PET-OMAD-S (machine-learned potential) run on Al3GaAs4 in P-43m finished: bulk modulus K = 66 GPa